Crystal; Space group; Case; Functional; Remark; Result
rock salt BaSe; No. 225; +1.6% biaxial strain parallel to (001); GGA-PBE; -; "E_strained − E_unstrained 4.468 meV per atom; mean in-plane normal stress in the tension-positive convention 1.289 GPa"
Hf2WMo3N6; P3m1; +0.8% uniaxial strain along [0001]; PET-OMAD-S (machine-learned potential); -; "E_strained − E_unstrained 1.135 meV per atom; stress along the uniaxial loading direction (positive for tension) 4.225 GPa"
tetragonal BiSmCuO4; No. 107; uniaxial strain ε = +1.6% along [100]; PET-OMat-S (machine-learned potential); -; "E_strained − E_unstrained 1.484 meV per atom; stress along the uniaxial loading direction (positive for tension) 2.190 GPa"
tetragonal AgCu2AuSn2; No. 107; +1% biaxial strain parallel to (100); PET-MAD-S 1.6 (machine-learned potential); -; "E_strained − E_unstrained 1.426 meV per atom; mean in-plane normal stress in the tension-positive convention 1.186 GPa"
Sb2O3; Fd-3m; -0.5% biaxial strain in the (001) plane; MACE-MPA-0+D3(BJ) (machine-learned potential); -; "E_strained − E_unstrained 0.112 meV per atom; mean in-plane normal stress in the tension-positive convention -0.202 GPa"
galena (PbS); -; +1.5% biaxial strain parallel to (001); optB86b-vdW; -; "E_strained − E_unstrained 5.114 meV per atom; mean in-plane normal stress in the tension-positive convention 2.108 GPa"
monoclinic GeSi3O8; No. 12; +1% biaxial strain parallel to (100); SevenNet-0+D3(BJ) (machine-learned potential); -; "E_strained − E_unstrained 2.655 meV per atom; mean in-plane normal stress in the tension-positive convention 5.139 GPa"
monoclinic CoNiSi4; No. 12; +1.5% biaxial strain parallel to (001); SevenNet-l3i5 (machine-learned potential); -; "E_strained − E_unstrained 2.635 meV per atom; mean in-plane normal stress in the tension-positive convention 2.182 GPa"
monoclinic CuNi3Sn2Bi; No. 8; uniaxial strain ε = -2% along [001]; PET-OMat-S (machine-learned potential); -; "E_strained − E_unstrained 1.494 meV per atom; stress along the uniaxial loading direction (positive for tension) -1.425 GPa"
monoclinic TaW2Mo2; No. 8; +1.12% [010]/[100] shear strain; PET-MAD-S 1.6 (machine-learned potential); -; "E_strained − E_unstrained 0.588 meV per atom; shear stress 1.069 GPa"
cubic SrTiO3; Pm-3m; +1.5% uniaxial strain along [001]; rigid-ion Morse (force field); -; "E_strained − E_unstrained 1.382 meV per atom; stress along the uniaxial loading direction (positive for tension) 2.408 GPa"
tetragonal SnSi11; No. 115; +1% biaxial strain parallel to (001); GGA-PBEsol; -; "E_strained − E_unstrained 1.978 meV per atom; mean in-plane normal stress in the tension-positive convention 1.498 GPa"
monoclinic Al5In3P2As2Sb4; No. 8; -0.8% biaxial strain parallel to (010); PET-OMAD-S (machine-learned potential); -; "E_strained − E_unstrained 1.145 meV per atom; mean in-plane normal stress in the tension-positive convention -0.840 GPa"
Ca2Mn2N; P4/mmm; +0.5% biaxial strain in the (001) plane; CHGNet 0.3.0 (machine-learned potential); -; "E_strained − E_unstrained 0.192 meV per atom; mean in-plane normal stress in the tension-positive convention 0.394 GPa"
tetragonal Yb2SO; No. 123; +1% biaxial strain parallel to (001); GGA-PBE; 4f levels left out; "E_strained − E_unstrained 2.202 meV per atom; mean in-plane normal stress in the tension-positive convention 1.911 GPa"
bcc W; -; +1.5% biaxial strain parallel to (110); GFN1-xTB (tight binding); -; "E_strained − E_unstrained 12.63 meV per atom; mean in-plane normal stress in the tension-positive convention 7.185 GPa"